DFT results

crystal  system  functional  remark  C_Q(¹⁷O) [MHz]
amorphous InGaZnO4  O atom (bonded to 2 In and 2 Zn; to 1 In, 1 Ga and 1 Zn without the defect; 1.63 Å from the defect) at an O vacancy (charge +2; the missing O was bonded to 3 In and 1 Zn; nearest metals In at 2.1 Å, Zn at 2.2 Å, In at 2.4 Å, In at 2.9 Å and Ga at 3.0 Å)  HSE06 on r²SCAN geometries  such values missed their lab check; a learned potential made the glass; the sign means little, as η is near 1  2.68
amorphous In-Ga-Zn oxide (In:Ga:Zn = 10:1:1)  O atom (bonded to 4 In; 3.06 Å from the defect) at interstitial H (charge -1; as a hydroxyl; nearest metals Ga at 2.4 Å, In at 2.8 Å, In at 3.0 Å, In at 3.1 Å and In at 3.1 Å)  HSE06 on r²SCAN geometries  such values missed their lab check; a learned potential made the glass; metals trap two of the electrons, and in HSE06 such forms are almost never as stable as charge +1; includes a lasting rearrangement of the glass  3.54